LaCrH₆ (space group R3̄m); MACE-MPA-0 (machine-learned potential) (remark: not the ground state); second-order elastic constant C44 15.95 GPa; isotropic Poisson ratio (VRH) 0.289; polycrystalline longitudinal sound velocity 4.551 km/s; polycrystalline transverse sound velocity 2.478 km/s; Debye temperature derived from elastic moduli 391.1 K
TiAu₄ (space group I4/m), under biaxial strain of +2% in the (001) plane; optPBE-vdW; E(ε) − E(0) 2.563 meV atom⁻¹; average in-plane normal stress (+ tensile, − compressive) 1.183 GPa